First-principles data

| Crystal | Case | Method | Remark | Shortest bond length Si-O [Å] | Longest bond length Si-O [Å] | Bond length Si-F (to the adsorbate) [Å] |
|---|---|---|---|---|---|---|
| α-quartz SiO₂(0001) with a geminal silanol density of 9.7 nm⁻² | surface Si atom (bonded to 3 O, and to F of the adsorbate; 1.1 Å below the adsorbate-free surface's top heavy atom) beside reacted F2 (split into FHO (with OH from the slab, with no bond to the surface) and F (on Si)), areal coverage of 0.70 per square nanometer | r2SCAN+rVV10 | other products may be lower | 1.61 | 1.62 | 1.58 |